{"formula": "MgSiO3", "sg": "R3c", "xc": "PET-OMat-S (machine-learned potential)", "lowest optical phonon at the zone centre (negative if imaginary) [cm⁻¹]": 260.1, "mean lattice thermal conductivity at 300 K [W/(m K)]": 15.21, "lattice thermal conductivity across the c axis at 300 K [W/(m K)]": 15.13, "lattice thermal conductivity along the c axis at 300 K [W/(m K)]": 15.36, "mean lattice thermal conductivity at 300 K with a single isotope of each element [W/(m K)]": 15.40, "experiment": "MgSiO3 (enstatite, Pbca): thermal conductivity 4.34 W/(m K) (293 K), thermal conductivity 4.5 W/(m K) (298 K, average of literature measurements, mostly 20-35 C)"}
{"formula": "4H-carborundum", "case": "pressurized to 5 GPa", "xc": "GGA-PBEsol", "elastic constant C33 [GPa]": 575.7, "elastic constant C44 [GPa]": 159.3, "Poisson's ratio (Hill average)": 0.189, "longitudinal speed of sound in a polycrystal [km/s]": 12.26, "transverse speed of sound in a polycrystal [km/s]": 7.590, "elastic Debye temperature [K]": 1152, "experiment": "SiC (4H, P63mc) at ambient pressure: C33 553 GPa (300 K), C44 163 GPa (300 K), Poisson's ratio 0.14 (single crystal, 298 K), longitudinal speed of sound 13.5 km/s, Debye temperature 1300 K (300 K); SiC (phase not stated) at ambient pressure: transverse speed of sound 7.57 km/s (typical polycrystalline ceramic, density 3.16 g/cm3)"}